Formula; Functional; Remark; Heat of reaction at 298 K (ΔH) [eV]
the reaction Mo(CH2CHCH2)4(g) + 2 CH3CH2OH(g) → Mo(s) + 4 CH3CHCH2(g) + 2 CH3CHO(g); CCSD(T) with measured sublimation enthalpies; -; -1.06
reaction W(CH3)6(g) + 2 SiH3CH3(g) → WSi2(s) + C2H6(g) + 6 CH4(g); ωB97M(2) with measured sublimation enthalpies and rev-vdW-DF2's formation energy of the solid; the same calculation in ωB97M-V missed its lab check; -8.18
reaction of RuO4 vapor with 4 equiv of SiH4 gas yielding solid ruthenium and 4 equiv of SiH3OH gas; CCSD(T) with measured sublimation enthalpies; -; -10.84
reaction 2 Ni(PF3)4(g) + 1/2 Si2Cl6(g) + 3/2 H2(g) → Ni2Si(s) + 8 PF3(g) + 3 HCl(g); ωB97M-V with measured sublimation enthalpies and rev-vdW-DF2's formation energy of the solid; this method missed its lab check; 2.58